## rhombohedral Co₃MoSi₄ (R3), neutral N interstitial defect, 32-atom cell
r²SCAN results
density of states within about 0.4 eV of the Fermi energy: 0.640 states/eV per atom

## trigonal Al₉Cu₂Ni₂Pt₂ (P3̄m1), neutral Ni-site vacancy, 45-atom cell
rev-vdW-DF2 results
density of states within about 0.4 eV of the Fermi energy: 0.237 states/eV per atom

## CaAg2Sn2 (Fmmm)
HSE06 results
density of states within about 0.4 eV of the Fermi energy: 0.315 states/eV per atom

## Pt2Zn3Sn2 (P63/mmc), neutral Pt-on-Zn antisite (9-fold site), 42-atom cell
PBEsol results
density of states within about 0.4 eV of the Fermi energy: 0.285 states/eV per atom

## orthorhombic PdPtRhSn (Pmmm), neutral antisite Pd on the Pt sublattice, 32-atom cell
BLYP results
density of states within about 0.4 eV of the Fermi energy: 0.805 states/eV per atom

## tetragonal Te₄Zr₅ (I4/m), N dopant on a Te site, 1 in 12
HSE06 results
density of states within about 0.4 eV of the Fermi energy: 0.486 states/eV per atom

## K2TaRuO6 (Fm-3m), Nb substituting for Ta, 1 in 4
r²SCAN results
remark: not the ground state; doubtful
density of states within about 0.4 eV of the Fermi energy: 0.183 states/eV per atom
spin polarization P close to the Fermi level: 42.73 %
total spin magnetic moment of the cell: 11.26 μB
highest spin moment of any atom: 1.823 μB

## CsCl-type iron monoaluminide, Cr dopant on an Al site, 1 in 16
r²SCAN+SOC results
remark: doubtful
density of states within about 0.4 eV of the Fermi energy: 0.946 states/eV per atom
total spin magnetic moment of the cell: 9.727 μB
highest spin moment of any atom: 1.397 μB
magnitude of the largest atomic orbital magnetic moment: 0.051 μB

## tetragonal CuMgZr₄ (P4/mmm), Al dopant on a Mg site, 1 in 4
r²SCAN results
density of states within about 0.4 eV of the Fermi energy: 0.828 states/eV per atom

## ScPdNi4 (F-43m), Zr substituting for Sc, 1 in 4
r²SCAN results
density of states within about 0.4 eV of the Fermi energy: 1.127 states/eV per atom

## triclinic Al₃Cu₃Pt₄ (P1), neutral Cu-site vacancy (next to 2 Al, 4 Cu and 5 Pt), 30-atom cell
HISS results
density of states within about 0.4 eV of the Fermi energy: 0.296 states/eV per atom

## PtLi6 (C2/m)
PBEsol results
density of states within about 0.4 eV of the Fermi energy: 0.371 states/eV per atom